| Formula | Symmetry | Case | Theory | Result |
|---|---|---|---|---|
| Mg3ZnO4 | I4/mmm | - | DD-RSH-CAM with spin-orbit coupling | calculated difference between the lowest direct and fundamental band gaps (E_dir − Eg) in DD-RSH-CAM 0.82 eV |
| RbZn4As2P | No. 123 | - | r²SCAN | r2SCAN λep at a hole doping of 0.05 h⁺/atom 0.23; r2SCAN logarithmically averaged phonon energy ħω_log at a doping of 0.05 holes per atom 11.1 meV; anisotropic Tc at a doping of 0.05 holes per atom (r2SCAN) 0.0 K; r2SCAN-calculated critical temperature for superconductivity at a hole doping level of 0.05 per atom 0.0 K |
| BaB2C4 | No. 40 | - | PBEsol, quasi-harmonic to first order | average Grüneisen parameter at 300 K (PBEsol) 0.79; αV BT (300 K, PBEsol) 1.22 MPa/K |
| Ca3UN4 | Cmmm | - | r2SCAN+rVV10 | calculated Eg (direct) 1.28 eV |
| NiTeO4 | No. 65 | - | HSE | calculated Eg (direct) 2.23 eV |
| LiCdGa4 | P-6m2 | - | r²SCAN | magnetic moment per atom 0.00 μB/atom |
| scandium monohydride | No. 164 | - | r²SCAN | enthalpy of formation -0.54 eV atom⁻¹ |
| Tl4(BO3)Cl | No. 38 | - | r²SCAN | enthalpy of formation -1.32 eV atom⁻¹ |
| ordered Ga0.5Al0.5Sb | No. 26 | - | r2SCAN+rVV10, averaged at 300 K | average effective mass of holes 0.48 mₑ |
| Co2AlSi3 | No. 115 | - | r²SCAN | cell volume per atom 13.0 Å^3/atom |
| tungsten dioxydichloride | No. 9 | - | r2SCAN+D4 with independent particles and HSE06's gap | polarization anisotropy of the absorption onset 0.21 eV |
| W2TcAsSe5 | No. 8 | - | HSE | calculated Eg 1.42 eV |
| KNaTiO3 | No. 107 | - | r2SCAN, of the electrons alone, at long wavelengths | refr. index 1.893; optical anisotropy Δn 0.295 |
| LiAlCl4 | Pc | - | at 0 K, r2SCAN+rVV10 | maximum clamped Pockels coefficient r^S 0.43 pm/V; clamped (n³r)_max 1.7 pm/V; maximum ratio of clamped n³r to the dielectric constant in the field direction 0.41 pm/V |
| Li2TiGeB2O8 | No. 82 | - | an optimally tuned hybrid (PBE-based) | tuned short-range exact-exchange mixing parameter 32.0 %; spread Ω of the Wannier function used in the optimal tuning 1.82 Å² |
| Ba2La2N3Br | No. 166 | - | HSE | calculated Eg 1.39 eV |
| YRh3H | Pm-3m | - | r²SCAN | superconducting gap variation over the Fermi surface (r2SCAN) 171 %; ξ0 (clean limit, r2SCAN) 207 nm; intrinsic London penetration depth calculated with r²SCAN 43 nm; λ⟨ω²⟩ (r2SCAN) 417 meV²; Allen–Dynes logarithmic average frequency 21.8 meV |
| Ti4NbTc | No. 12 | - | GGA-PBEsol | enthalpy of formation -0.15 eV atom⁻¹ |
| AuAlTe2 | No. 122 | no spin | r2SCAN+rVV10 | cell volume per atom 29.6 Å^3/atom |
| KCdGeAs2 | No. 2 | - | r2SCAN+rVV10 | m*_DOS,e 0.63 mₑ; electron effective mass in the lightest direction 0.25 mₑ; effective electron mass mn* in the direction of largest mass 1.46 mₑ; interband spacing to the next-higher band at the electron band edge 0.51 eV; valence-band DOS effective mass 2.42 mₑ; lowest hole effective mass in any crystal direction 0.37 mₑ |
| Ca3Rh4Ge4 | No. 217 | - | r²SCAN | theoretical density 6.32 g cm⁻³; energy above the lowest-energy combination of other phases 19 meV/atom; crystal binding energy relative to isolated atoms 4.79 eV atom⁻¹; DOS(EF) 0.38 per eV per atom |
| La2Ir3Pt | No. 166 | - | r²SCAN | enthalpy of formation -0.87 eV atom⁻¹ |
| barium tellurite | No. 160 | - | r2SCAN, on the structure from r2SCAN, of the electrons alone, at long wavelengths | refractive index from the r2SCAN meta-GGA 2.113; Δn (r2SCAN) 0.115 |
| NaMnAs | No. 129 | - | r²SCAN | magnetic moment per atom 0.00 μB/atom |